Computed values

OH⁻-mediated Al–N bond scission in the AlN model cluster Al(OH)F(H₂O)-NHAl(OH)₂(H₂O) in water, hydrolysis reaction, 3 additional explicit waters, etchant concentration 1 mol/L; PBE0-D3(BJ)/SMD//B3LYP-D4 (remark: this method missed its lab check; the metal has fewer neighbors than in many solids, so may react far more easily than its film; the metal may hold too few waters; ωB97M-V's barriers on metals are below measured ones; forms with a further bridge, which can be much lower, were left out); free energy of activation ΔG_act (25 °C, max. rise from reactants or any prior minimum): 49.0 kJ mol⁻¹; log10 of the Eyring rate constant per bond (s⁻¹) at 25 °C and 1 M etchant: 4.2
HF₂⁻-mediated Si–O bond scission in the SiO₂ model cluster Si(OSiH₃)(OH)₂-OSiH₃ in water, no further explicit solvent waters, etchant at 1 M, associative pathway; PBE0-D3(BJ)/SMD//B3LYP-D4 (remark: this method missed its lab check; with so few waters the barrier may be far off); free energy of activation ΔG_act (25 °C, max. rise from reactants or any prior minimum): 44.3 kJ mol⁻¹; log10 of the Eyring rate constant per bond (s⁻¹) at 25 °C and 1 M etchant: 5.0
aqueous cleavage of the Ge-O bond of Ge(GeH3)3-OGeH3 (a cluster model of germanium's native oxide) by acid hydrolysis with H3O⁺, 3 additional explicit water molecules, 1 M etchant, associative mechanism; ωB97M-V/SMD//B3LYP-D4 (remark: this method missed its lab check; rough, as its top isn't a saddle); free energy of activation ΔG_act (25 °C, max. rise from reactants or any prior minimum): 29.4 kJ mol⁻¹; log10 of the Eyring rate constant per bond (s⁻¹) at 25 °C and 1 M etchant: 7.6; log10 of the bimolecular Eyring rate constant per bond (L mol⁻¹ s⁻¹, 25 °C, dilute limit): 7.6
SiF₃–NHBH₂ + H2O (aqueous Si–N cleavage, SiBN cluster model), extra explicit H2O: 3, medium: pure water, path: associative, not the lowest found; ωB97M-V/C-PCM//B3LYP-D4 (remark: this method missed its lab check; rough, as a constrained structure stands in for a saddle; a structure keeps a stray imaginary mode; ωB97M-V's Si-N barriers are far below those from measured etch rates); free energy of activation ΔG_act (25 °C, max. rise from reactants or any prior minimum): 60.9 kJ mol⁻¹